Calculated properties

Cd5SeTe4 [I-4], under +6.75% shear between [110] and [001] / LDA (remark: doubtful: the gap is so narrow that the bands may be inverted) / electron band mass 0.04 m₀
C8H12S4 [P-1] / vdW-DF-cx (remark: doubtful) / electron band mass 2.70 m₀
Mg3Hg2SeTe4 [R3m], +1% biaxial strain in the (0001) plane / PBEsol / electron band mass 0.05 m₀
Mo4SeTe7 [P3m1] / LDA / electron band mass 0.48 m₀
SnGe3Si6 [R3m] / r2SCAN (remark: doubtful: the gap is so narrow that the bands may be inverted) / electron band mass 0.28 m₀
CaBi2O6 [P-31m] / r2SCAN / electron band mass 0.37 m₀
Al2Se3S2 [Cm], +2% uniaxial strain along [010], other dimensions held / r2SCAN / electron band mass 0.68 m₀
KAsZr2O6 [Amm2], under 6 GPa pressure / r2SCAN / electron band mass 1.01 m₀